Compound & Symmetry & Theory & ΔE$_{f}$ [eV/atom] \\
\hline
ordered Zr$_{0.5}$Ti$_{1.5}$ZnN & Pm & r2SCAN+rVV10 & -1.14 \\
sodium cadmium titanium oxide (Na$_{2}$CdTiO$_{4}$) & I$\bar{4}$ & SevenNet-l3i5+D3(BJ) (machine-learned potential) & -2.10 \\